Computed values

According to r2SCAN, Ti diffusion along the coincidence interface of Cu(111) with Si-terminated 3C-SiC(111) (matched at 13:9 surface cells, rotated by 13.9°, SiC strained by -1.4% and -1.4%) (remark: this method missed its lab check; an idealized interface) has a migration barrier of the pair of substitutional Ti and a vacancy on Cu sites (along [-101]) of 1.39 eV and a migration barrier of the pair of substitutional Ti and a vacancy on Cu sites (along [1-21]) of 1.39 eV.